First-principles data

crystal; symmetry; functional; ΔEf [eV per atom]
TiTaNbAl9; Fmm2; DFT (LDA); -0.4